Simulation summary

With DFT-PBEsol, we obtain for tetragonal NiPd₃ (I4/mmm) (remark: without LO-TO splitting) a highest zone-center phonon of 239 cm-1.
With SevenNet-0 (machine-learned potential), we obtain for tetragonal Al₂CuCoRu₂ (P4/mmm) (remark: without LO-TO splitting) a highest zone-center phonon of 358 cm-1.
With DFT-PBEsol, we obtain for tetragonal Ir₂Ti₂Mg (P4/mbm) (remark: without LO-TO splitting) a highest zone-center phonon of 332 cm-1.
With DFT-PBEsol, we obtain for orthorhombic AlMo₅Nb₆ (Immm) (remark: without LO-TO splitting) a highest zone-center phonon of 320 cm-1.
With DFT-r2SCAN, we obtain for monoclinic Ga₂AgSc₈ (C2/m) (remark: without LO-TO splitting) a highest zone-center phonon of 246 cm-1.
Calculations on tetragonal ZnNiPtTi (I4̄m2) with SevenNet-0 (machine-learned potential) (remark: doubtful: it relaxed to a cell whose proportions differ from the given one's by over 8%; without LO-TO splitting) yield a highest zone-center phonon of 181 cm-1.
With PET-MAD-S 1.6 (machine-learned potential), we obtain for monoclinic CdMgSeTe (Cc) (remark: without LO-TO splitting) a highest zone-center phonon of 283 cm-1.
With MACE-MPA-0 (machine-learned potential), we obtain for tetragonal BiAlNi₂Ti₂ (I4̄2d) (remark: without LO-TO splitting) a highest zone-center phonon of 298 cm-1.